Q: What does optB88-vdW give for CuPt7 (Fm-3m)?
A: The density of states within about 0.4 eV of the Fermi level is 1.182 states/eV per atom.

Q: What does optB88-vdW give for Cd substituting for Au (CdAu) in AuCu I (1 in 16)?
A: The density of states within about 0.4 eV of the Fermi level is 0.286 states/eV per atom.

Q: What does HSE06 hybrid DFT give for a neutral Mg vacancy in MgPd2As (Pnma) (32-atom cell)?
A: The density of states within about 0.4 eV of the Fermi level is 0.288 states/eV per atom.

Q: What does rVV10 give for CrSe8Ta3 (P-6m2) (remark: not the ground state)?
A: The density of states within about 0.4 eV of the Fermi level is 0.665 states/eV per atom, the spin polarisation near the Fermi level is 12.76 % and the largest spin moment on one atom is 2.289 μB.